Computed values

| formula | system | theory | remark | Fermi level above the valence band edge [eV] | rise of the absorption edge [eV] | optical effective mass of the electrons [m_e] | unscreened plasma energy [eV] |
|---|---|---|---|---|---|---|---|
| Zn$_{2}$SnO$_{4}$ (P$_{4122}$) with Ti at 3.12% of the Zn positions and a dopant density of 7.7×10^20 cm^-3 | periodic array of neutral dopants, site beside 6 O, at the undoped r2SCAN lattice, no spin-orbit coupling | TASK on r2SCAN geometries | the same calculation in HSE06 missed its lab check | 3.765 | 0.864 | 0.427 | 1.58 |